SnPb (space group No. 51); GGA-PBEsol; average volume per atom: 38.1 Å³ per atom
Pb3Sn9O16 (space group No. 21); r²SCAN; average volume per atom: 17.6 Å³ per atom